NaNiF3 [Pm-3m] by PBE+U -> largest atomic moment 1.74 μB, magnetisation 0.00 T, lead of parallel spins over the best other order -59 meV per magnetic atom; vs observed: NaNiF3 (perovskite, Pnma): ordered moment 2.2 μB (for Ni, neutron diffraction); NaNiF3 (phase not stated): saturation moment per atom 0.0118 μB (in a saturating field, 77 K, weak ferromagnetic moment of canted antiferromagnet)
FeHfAs [Pnma] by r²SCAN -> largest atomic moment 2.46 μB, magnetisation 0.00 T, size of the spin polarisation at Fermi level 0.0 %, lead of parallel spins over the best other order -32 meV per magnetic atom